DFT results

With PBEsol ΔSCF on HSE06 geometries, we obtain for a Si atom (bonded to 1 Cl at 2.06 Å and 3 Si at 2.34 to 2.39 Å; bonded to the added Cl; 1.4 Å into the Si from the interface) at a Si dangling bond (backed by three Si) with added Cl (charge 0; 0.4 Å into the Si from the interface) in a stack of SiO2/Si(001) structure after nitridation (remark: atoms' shifts narrowly missed their lab check; one small model of the interface; the frozen core made Si's shifts 12% too large in test molecules) a core-level Si 2p binding-energy shift (relative to the mean line inside the Si without the defect) of 0.77 eV, an initial-state part of the Si 2p shift (relative to the mean line inside the Si without the defect) of 0.56 eV and a final-state (screening) part of the Si 2p shift (relative to the mean line inside the Si without the defect) of 0.21 eV.
With PBEsol ΔSCF on HSE06 geometries, we obtain for a Si atom (bonded to 2 O at 1.60 to 1.90 Å, 1 C at 1.90 Å and 1 Si at 2.44 Å; 1.6 Å from the defect's centre; 0.6 Å into the amorphous SiO2 from the interface) at an O vacancy with added H (charge +1; 0.7 Å into the amorphous SiO2 from the interface) in a stack of SiO2 layer on the 4H-SiC(11-20) surface (remark: atoms' shifts narrowly missed their lab check; one small model of the interface; the passivant doesn't stay bonded at the defect; the frozen core made Si's shifts 12% too large in test molecules) a core-level Si 2p binding-energy shift (relative to the same atom without the defect) of 0.54 eV, an initial-state part of the Si 2p shift (relative to the same atom without the defect) of 1.13 eV and a final-state (screening) part of the Si 2p shift (relative to the same atom without the defect) of -0.59 eV.